First-principles data

Task: estimate the hybrid DFT (HSE06) result for the (11-20) facet of CoNi5 (#187) (film 7.3 angstroms in thickness) (remark: doubtful: it includes the strain energy of another functional's geometry).
Answer: surface energy γ 1.50 J/m²